Calculated properties

r2SCAN-D4//ωB97X-D3(BJ) gives the gas-phase dissociative ionization e⁻ + InCl(NEtMe) → InCl + NEtMe⁺ (rearranged) + 2 e⁻ (remark: not checked against measurements) a reaction threshold energy from thermochemistry at 0 K of 5.92 eV.

detailed balance with unit sticking on rev-vdW-DF2 predicts that CH3Br/Al3Sc(111) with mixed Al/Sc termination (remark: this method missed its lab check on binding energies) has a log10 of the rate constant for desorption in s⁻¹ at 200 °C of 8.4, a log10 of the rate constant for desorption in s⁻¹ at 300 °C of 9.5 and a log10 of the rate constant for desorption in s⁻¹ at 400 °C of 10.2.

ωB97M(2)//PBE0-D3(BJ) predicts that the gas-phase reaction SeH(OiPr) → SeH(OH) + propene (remark: not checked against measurements) has a one-step activation enthalpy at 298 K of 237.9 kJ mol⁻¹.

RPBE//r2SCAN+rVV10 predicts that the reaction SiH4(g) → SiH3* + H* (dissociative adsorption; SiH3 goes to the As atom and H to the Ga atom) at the two atoms of one dimer (bare Ga and bare As) on clean GaAs(001)-c(4×4)α (the dimer is the middle one of its block, 1.28 nm² cell) (remark: r2SCAN+rVV10 missed its lab check on barriers) has an activation energy with respect to the adsorbed reactant of 1.06 eV, a saddle-point energy relative to the separated reactants of 1.19 eV, an Ea,rev of 1.10 eV and an overall activation energy, largest rise from any state to a later one of 1.19 eV.

r²SCAN gives the asymmetric 24.7° tilt grain boundary about [110], (-6 6 5)/(-7 7 1) in CsCl-type RuAl a largest interstitial void radius (void center to nearest nucleus) of 2.13 angstrom.

rev-vdW-DF2 gives the reaction Ta(NH3)I2* → Ta(NH2)I2* + H* on N-terminated ε-TaN(10-11) (remark: this method puts whole depositions too far uphill) a reaction energy relative to isolated adsorbed species, without coadsorbate interactions of -1.04 eV.

a collision-limit estimate on ωB97M(2)//PBE0-D3(BJ) gives the gas-phase reaction BCl2(NEt2) → BCl(NEt2) + Cl (remark: not checked against measurements) a log10 of an upper bound on the high-pressure rate constant in s⁻¹ at 200 °C of -38.1, a log10 of an upper bound on the high-pressure rate constant in s⁻¹ at 300 °C of -28.4 and a log10 of an upper bound on the high-pressure rate constant in s⁻¹ at 400 °C of -21.5.

r2SCAN+rVV10 predicts that the reaction HfCpCl3 → C5H4Cl3Hf* + H* (by C-H scission; HfCpCl3 = trichloro(cyclopentadienyl)hafnium) on bare W(110) (1.13 nm² cell) has a Bader partial charge on the reacting C atom in the transition-state structure of -0.50 e and a Bader partial charge on the reacting H atom in the transition-state structure of -0.13 e.

r2SCAN+rVV10 predicts that the reaction O-AlCl2* + H2O → O-AlCl(OH)* + HCl (co-reactant's ligand exchange; following O-H* + AlCl3 → O-AlCl2* + HCl; the grafted Al is bonded to one O and two OH of the surface) on α-phase Al2O3(0001) surface after hydroxylation, with an areal density of bridging OH of 15.3 nm⁻² (surface supercell of 1.37 nm²) has an Al-O internuclear distance across the new bond in the optimized product structure of 1.78 angstrom.

DD-r2SCAN gives substitutional technetium on the hafnium site in monoclinic hafnium dioxide (total magnetic moment 3 μB for q = 0 and 2 μB for q = -1) (remark: from an extrapolated curve; such barriers missed their lab check, and real ones can be far lower) a classical e⁻ capture barrier (CCD curve crossing, q_initial = 0) of 0.49 eV.

ωB97M-V/SMD//B3LYP-D4 predicts that NH2O⁻-mediated Si–O bond scission in the SiO2 model cluster Si(OH)2F-OSi(OH)3 in water (microsolvated by 3 extra waters, 1 mol/L etchant, associative route) (remark: this method missed its lab check; the change with temperature is unreliable) has a ΔG‡ at 80 °C (maximum rise in G from the reactants or any prior minimum) of 54.8 kJ mol⁻¹ and a base-10 logarithm of the per-bond Eyring rate in s⁻¹ at 80 °C and an etchant concentration of 1 mol L⁻¹ of 4.8.

ωB97X-D3(BJ) gives the gas-phase reaction Al(CH3CH(CH3)O)(CH3)2 + cyclo[CH2SiH2CH2SiH2] → Al(CH2SiH2CH2SiH2CH3)(CH3CH(CH3)O)(CH3) (second reactant: a molecular model of a carbosilane ring of two Si; surface modeled: a low-k organosilicate) (remark: the new group bends back onto the metal, which a surface may not allow) an entropy change of the reaction at 298 K and 1 bar of -195.0 J/(mol K) and a change in zero-point energy on reaction of 10.3 kJ mol⁻¹.

r²SCAN predicts that an In atom (neighbours O at 2.02, 2.08, 2.13, 2.25 and 2.30 Å; nearest metal Zn at 2.98 Å; 5.04 Å from the defect) at an O vacancy (charge +1; the missing O was bonded to 1 In, 1 Ga and 1 Zn; nearest metals Ga at 1.9 Å, Zn at 2.3 Å, In at 2.5 Å, Zn at 3.2 Å and In at 3.4 Å) in amorphous InGaZnO4 (remark: not checked against measurements; a learned potential made the glass; it may ionize in a larger cell; this method's Ga and In couplings were 30 to 70% too small in two measured radicals; the isotropic part lacks core polarization; this form is never the stable one in HSE06) has an A_iso(¹¹⁵In) of 272 MHz, a smallest-magnitude principal value of the ¹¹⁵In hyperfine tensor of 268 MHz, a ¹¹⁵In hyperfine coupling tensor principal component (intermediate in magnitude) of 268 MHz and a largest-magnitude eigenvalue of the In-115 hyperfine matrix of 281 MHz.

HSE06 on r2SCAN geometries predicts that the full screw dislocation in boron arsenide (BAs) (F-43m) (Burgers vector 1/2⟨110⟩, line along ⟨110⟩, core structure: glide set, reconstructed with a double period, dipole array with cores 17 Å apart) (remark: not checked against measurements) has a total dislocation energy per unit length, core plus elastic of 1.496 eV/Å.

r2SCAN+rVV10 gives the reaction O-H* + Hf(NMe2)4 → O-Hf(NMe2)3* + HNMe2 (Hf(NMe2)4 = tetrakis(dimethylamido)hafnium) at a full inhibitor layer of bis(dimethylamino)dimethylsilane (bound by SiMe2(NMe2)2 + H* → SiC4H12N* + C2H7N; 2.1 per nm²) on amorphous SiO2 with 4.1 OH/nm² (supercell area of 1.45 nm²) (remark: one patch of a glass that a learned potential made; the slab has a lower form) a Bader partial charge on the reacting O atom in the transition-state structure of -1.55 e, a Bader partial charge on the reacting H atom in the transition-state structure of 0.59 e, a Bader partial charge on the reacting Hf atom in the transition-state structure of 2.40 e and a Bader partial charge on the reacting N atom in the transition-state structure of -1.27 e.

r2SCAN+rVV10 on rescaled PBEsol geometries gives the step running along [-12-10] that results from misorientation towards (0001) on the (10-11) surface of ruthenium (Ru) (P63/mmc) (monolayer-high step on the unreconstructed (30-34) vicinal surface, 15.6 Å wide terraces with closely spaced top two planes, edge termination second lowest in PBEsol energy, with 7-fold coordinated Ru as its least coordinated atom) (remark: run without spin, though a magnetic state lies lower; such dipoles came out smaller than the few measured ones) a step-induced dipole moment μ per edge repeat (μ > 0 lowers the work function) of 0.204 D.

HSE06 on r2SCAN geometries predicts that a Zn atom (bonded to 4 O; 3.94 Å from the defect) at an O vacancy holding one H (charge -1; as H on metal; the missing O was bonded to 1 In, 1 Ga and 1 Zn; nearest metals Ga at 2.0 Å, In at 2.1 Å, Zn at 2.4 Å, In at 3.2 Å and Zn at 3.5 Å) in a-In–Ga–Zn–O with cation ratio In:Ga:Zn = 1:1:4 (remark: such values missed their lab check; a learned potential made the glass; it may ionize in a larger cell; metals trap two of the electrons, and in HSE06 such forms are almost never as stable as charge +1; the sign means little, as η is near 1) has an electric quadrupole interaction constant C_Q(⁶⁷Zn) of -14.9 MHz.

scalar-relativistic CCSD(T) predicts that an isolated pair of neutral Na and Ar atoms (lowest electronic state found, head-on collision, by centre-of-mass energy) (remark: not checked against measurements) has a closest-approach distance at 1000 eV of 0.3936 angstrom and a closest-approach distance at 3000 eV of 0.2386 angstrom.

r2SCAN+rVV10 predicts that the reaction Si-Si + HF → Si-F + H-Si of one molecule with one Si-Si bond in hydrogenated amorphous silicon carbide (SiC:H) with 42% H (modelled as Si40C44H60) (at one 2.21 Å bond picked as typical, with the attacked Si bonded to 1 H, 2 C and 1 Si, and the leaving Si to 3 C and 1 Si at angles of 88°, 100° and 115° to the bond, with the molecule beside it, before it reacts) (remark: the glass is a bond-switching model) has a Bader charge on the attacked Si atom of 1.78 e, a leaving Si Bader charge of 2.18 e, a Bader charge q of the F from the incoming molecule of -0.80 e and a partial charge (Bader) on the transferred H of 0.70 e.

LAK on r2SCAN geometries predicts that an O atom (neighbours Ga at 1.77 Å (which has 4 O), Ga at 1.89 Å (5 O), Ga at 1.96 Å (3 O); 3.34 Å from the defect) at an O vacancy holding one H (charge -1; as H on metal; the missing O was bonded to 3 Ga; nearest metals Ga at 1.7 Å, Ga at 1.9 Å, Ga at 2.3 Å, Ga at 3.4 Å and Ga at 3.6 Å) in non-crystalline Ga2O3 (remark: such values missed their lab check; a learned potential made the glass; metals trap two of the electrons, and in HSE06 such forms are almost never as stable as charge +1) has a C_Q (e²qQ/h) of ¹⁷O of 4.57 MHz and an EFG asymmetry parameter η of 0.44.

r²SCAN gives a vacancy of Ga in zinc-blende GaP (F-43m) (in its lowest form at each charge) (remark: not checked against measurements) a P_min (q = -2, EF at VBM), lowest principal value of the elastic dipole tensor Pij (P > 0 for expansion) of -10.4 eV, an intermediate principal component of the defect elastic dipole in charge state -2, Fermi energy at the valence-band maximum, positive for a defect that expands the host of -3.8 eV and a P1 in the -2 charge state for EF = Ev (elastic dipole principal values ordered P1 ≥ P2 ≥ P3, positive for dilatation of the crystal) of -3.8 eV.

a collision-limit estimate on r2SCAN-D4//PBE0-D3(BJ) predicts that the gas-phase reaction TaCl4(NEtMe) → TaCl3(NEtMe) + Cl (remark: not checked against measurements) has a log10 of an upper bound on the high-pressure rate constant in s⁻¹ at 200 °C of -24.5, a log10 of an upper bound on the high-pressure rate constant in s⁻¹ at 300 °C of -17.4 and a log10 of an upper bound on the high-pressure rate constant in s⁻¹ at 400 °C of -12.3.

PBE0-D3(BJ)//ωB97X-D3(BJ) predicts that the gas-phase dissociative ionization e⁻ + NbF4(NHMe) → NbF3(NHMe)⁺ + F + 2 e⁻ (remark: not checked against measurements) has a reaction threshold energy from thermochemistry at 0 K of 12.35 eV.

HISS gives an intact O2 molecule in the interstitial space of amorphous In–Ga–Zn oxide (In/Ga/Zn = 1/3/6) (at the edge of a void, settling at charge 0 as a triplet O2 molecule attached by a 2.43 Å O–Zn bond, the remaining O having zero metal coordination) (remark: a learned potential made the glass; not checked against measurements, and a related check on crystals missed; one site in one model) an effective electron–electron correlation energy U of 0.48 eV.